According to r2SCAN, La₂Cu₄ZnSi₃ (No. 115) has an absorptive part of the interband relative permittivity at 3 eV of 12 and an absorptive part of the interband relative permittivity at 5 eV of 9.3.